| Compound | System | Functional | Remark | Result |
|---|---|---|---|---|
| hydroxylated wurtzite ZnO(0001) (5.6 bridging OH/nm²) | Si atom (bonded to 2 H and 2 I, and to O of the surface) of intact adsorbed SiH2I2, surface concentration Γ = 0.92 nm⁻² | HSE06 ΔSCF on r2SCAN+rVV10 geometries | not checked against measurements; the slab has an unscreened polarization field; at best metastable, as a reacted form is lower; a bond of the surface opens | Si 2p3/2 binding energy shift with respect to Si bound to 2 H and 2 I atoms in gaseous SiH₂I₂ -3.25 eV |
| bare W(110) | Si atom (bonded to H, and to 3 W of the surface) of intact adsorbed Si2H6, coverage 0.88 per nm² | PBEsol ΔSCF on r2SCAN+rVV10 geometries | not checked against measurements; partly dissociated, with a bond stretched by over 18%; at best metastable, as a reacted form is lower | Si 2p3/2 CLS (reference: Si bonded to 3 H and Si in Si₂H₆ gas, adsorbate-free surface WF added) -1.68 eV |